In$_2$SSe$_2$ in P$\bar{3}$m1; PBE+D3(BJ) (remark: without LO-TO splitting); highest optical phonon frequency at Γ: 223 cm-1
ZnN4H8Br2 in C2/m, +2% biaxial strain in the (001) plane; DFT (r2SCAN); distance from Br to its farthest first-shell neighbor: 2.521 Å; strain perpendicular to the (001) plane: -0.958 %
ordered PbS$_{0.5}$Se$_{0.5}$ in Pmm2, under uniaxial strain of +1% in the [010] direction, other dimensions fixed; WC (remark: doubtful); strain energy: 1.214 meV per atom; uniaxial normal stress (compression negative): 1.376 GPa
BaCr2V2O8 in P1; PBE+U; cell volume per atom: 14 Å3/atom
L12 Co$_3$Pt; DFT (LDA) (remark: doubtful: it includes the strain energy of another functional's geometry); ΔE$_f$: 0.0 eV per atom
ordered Mg$_{0.6}$Cd$_{0.4}$O in I4/mmm; DFT (PBEsol); ΔE$_f$: -2.0 eV per atom
Ta$_3$WHfC$_5$ in Imm2; DFT (PBEsol); cell volume per atom: 11 Å3/atom
ordered PbS$_{0.4}$Se$_{0.6}$ in R$\bar{3}$m; PET-OMat-S (machine-learned potential); C44: 37.79 GPa
Ga5AlP6 in C222, +2.4% biaxial strain in the (001) plane; GFN1-xTB (tight binding); cell volume per atom: 23 Å3/atom
cubic perovskite strontium titanate, under biaxial strain of +1.5% in the (001) plane; DFT (LDA); minimum optical phonon frequency ω$_{min}$ at the Γ point (imaginary modes negative): -114.2 cm-1
Zr$_3$Ge$_3$N$_8$ in C2, under biaxial strain of -1% in the (100) plane; SevenNet-l3i5 (machine-learned potential); cell volume per atom: 13 Å3/atom
TiPtNi$_2$Si$_4$ in Pm, +1.6% equibiaxial strain in (001), other strain components zero; DFT (r2SCAN); density of states within about 0.2 eV of the Fermi energy: 0.317 states/eV per atom
In$_8$GeSiO$_{16}$ in P$\bar{1}$; DFT (PBEsol) (remark: doubtful); direction-averaged hole mass m$_h$ (harmonic mean): 5.230 m₀
Tl2CrMnCl6 in P4/mmm, -3% uniaxial strain along [100]; RPBE; density of states within about 0.2 eV of the Fermi energy: 0.097 states/eV per atom; near-E$_F$ spin polarization: 97.51 %; highest spin moment of any atom: 4.439 μB
PtAuNi$_2$Si$_4$ in Pm; SevenNet-0 (machine-learned potential) (remark: without LO-TO splitting); highest optical phonon frequency at Γ: 377 cm-1
NbIrGe in Pnma, +1.5% equibiaxial strain in (001), other strain components zero; DFT (PBE); density of states within about 0.4 eV of the Fermi energy: 0.514 states/eV per atom; strain energy: 9.972 meV per atom; average in-plane stress (tensile positive): 6.713 GPa
ScCu$_2$ in I4/mmm; DFT (PBE) (remark: doubtful: it includes the strain energy of another functional's geometry); ΔE$_f$: -0.3 eV per atom
ordered Zr$_{0.5}$Ti$_{0.5}$N in R$\bar{3}$m; DFT (PBE); mass density: 6.369 g cm⁻³; average nearest-neighbor distance: 2.193 Å; lattice parameter along the a axis: 3.139 Å; c lattice constant: 15.31 Å; average Ti-site bond length (6 nearest neighbors): 2.167 Å
ordered Ta$_{0.25}$Nb$_{0.75}$P in C2; PET-OMAD-S (machine-learned potential); ΔE$_f$: -1.1 eV per atom
FeB-type YNi in Pnma, under biaxial strain of -0.8% in the (001) plane; DFT (PBEsol); distance from Y to its farthest first-shell neighbor: 2.950 Å; strain perpendicular to the (001) plane: 0.993 %
ordered In$_{0.75}$Ga$_{0.25}$Se in Cm, +1.2% uniaxial deformation along [010]; PBE+D3(BJ) (remark: without LO-TO splitting); highest optical phonon frequency at Γ: 251 cm-1
NbZrVN3 in Fmm2; hybrid DFT (HSE06); highest spin moment of any atom: 1.729 μB
TaZn$_2$ in Fd$\bar{3}$m, +1% uniaxial deformation along [111]; DFT (PBE); cell volume per atom: 15 Å3/atom
B$_4$Al$_4$N$_5$P$_3$ in Pm; PET-OMat-S (machine-learned potential); ΔE$_f$: -0.5 eV per atom